Calculated properties

Compound & Case & Method & Remark & Adatom detachment energy (one atom, final state an isolated adatom) [eV] \\
\hline
Fe_4 on clean RuO2(110) & most stable configuration found, no reaction with the surface & r2SCAN+rVV10 & this method missed its lab check; rests on an intact structure that is metastable against reacting with the surface; the slab's magnetism may be an artefact & 0.29 \\
Mn_3 on hydroxylated monoclinic HfO2(-111), terminal OH density 2.3 nm⁻², bridging OH density 2.3 nm⁻² & most stable configuration found, no reaction with the surface & r2SCAN+rVV10 & this method missed its lab check; may include a change of the surface itself & 0.39 \\